First-principles data

| crystal | case | functional | remark | change in work function on coating [eV] |
|---|---|---|---|---|
| bare TiN(100) surface | ordered monolayer of the phosphonic acid C6H6F9O3P (R-PO(OH)2 → RPO3H* + ½ H2, R = 1H,1H,2H,2H-perfluorohexyl), 3.2 molecules/nm², 2 per cell | rev-vdW-DF2 | this kind of calculation missed its lab check; such changes were mostly too negative | 1.53 |